Simulation summary

| crystal | symmetry | system | functional | remark | DOS within ~0.4 eV of E$_{F}$ [states/eV per atom] |
|---|---|---|---|---|---|
| WMoTe4 | Pmn21 | As substituting for Te (site 1 of 4), 6.25% As | DFT-LDA | - | 0.322 |
| IrPt$_{3}$Si$_{4}$ | Pm | - | MS-B86bl | - | 0.222 |
| ordered SnPtS$_{1.5}$Se$_{2.5}$ | P3m1 | neutral Sn vacancy defect (site 2 of 2), 48-site supercell | rVV10 | - | 0.296 |
| Zr$_{4}$NbCN$_{4}$ | Cm | neutral Zr vacancy defect (site 1 of 4), 30-site supercell | r2SCAN meta-GGA | - | 0.254 |
| Ti3AlC2 | P63/mmc | Pt substituting for Al, 1 in 8 | DFT (PBEsol) | - | 0.380 |
| 6R-TaS$_{2}$ | R3m | - | r2SCAN+D3(BJ) | - | 0.509 |
| Ta$_{4}$FeP | P4/mcc | - | MS-PBEl | - | 0.784 |
| rhombohedral Sb | R-3m | - | HSE06 hybrid DFT | doubtful | 0.107 |
| sudovikovite (PtSe$_{2}$) | - | Sb substituting for Pt, 1 of 9 replaced | HSE06+D3(BJ) | doubtful: it relaxed to a cell whose proportions differ from the given one's by over 8% | 0.226 |
| HfNb$_{2}$Mo$_{3}$ | P4/mmm | Sc substituting for Nb, 1 of 8 replaced | DFT (PBEsol) | - | 1.099 |
| HfTa5C6 | P-3m1 | - | HSE12s | - | 0.250 |
| Ca3Ga2Ge4 | C2/m | Al substituting for Ge (next to 1 Ga and 2 Ge), 1 in 12 | optPBE-vdW | - | 0.242 |